DFT results

compound; symmetry; case; functional; energy of cleavage [J m⁻²]
tin sesquiselenide (Sn2Se3); No. 166; two-dimensional structure, layer count 1; r²SCAN+D3(BJ); 0.34